Calculated properties

| Formula | Space group | Method | Reflection dip wavelength λ<sub>dip</sub> [nm] | R at the reflectance dip [%] |
|---|---|---|---|---|
| Mg<sub>5</sub>PtAg<sub>4</sub> | P4/mmm, no. 123 | DFT (r2SCAN) | 560 | 70 |